DFT results

TaMo3 in Cmmm
functional: LDA
E_form: -0.07 eV atom⁻¹

LuTe (lutetium monotelluride) in F-43m
functional: PBE+D3(BJ)
E_form: -0.63 eV atom⁻¹

HfSn3Se8 in P-4m2
functional: PBE
remark: doubtful: it includes the strain energy of another functional's geometry
E_form: -0.36 eV atom⁻¹

MnFe2Ni3 in P4/mmm
functional: MACE-MPA-0 (machine-learned potential)
E_form: -0.03 eV atom⁻¹

Mg3MnO4 in C2/m
functional: PBEsol
E_form: -2.37 eV atom⁻¹

Y2ZrO5 in C2/c
functional: PBE
E_form: -3.57 eV atom⁻¹

SnSi5C3Ge3 in P3m1
functional: PET-MAD-S 1.6 (machine-learned potential)
E_form: 0.20 eV atom⁻¹

CoPdNi2Ge4 in Pm
functional: MACE-MPA-0 (machine-learned potential)
E_form: -0.32 eV atom⁻¹

Bi2YLuO6 in P3m1
functional: r2SCAN+rVV10
remark: doubtful: it includes the strain energy of another functional's geometry
E_form: -2.63 eV atom⁻¹

Sn6SSe5 in C2/m
functional: PW91
E_form: -0.50 eV atom⁻¹

Ti5W3 in Im-3m
functional: PET-OMat-S (machine-learned potential)
E_form: 0.08 eV atom⁻¹

Pt2MnSe3 in P-3m1
functional: PBE
remark: doubtful: it includes the strain energy of another functional's geometry
E_form: -0.14 eV atom⁻¹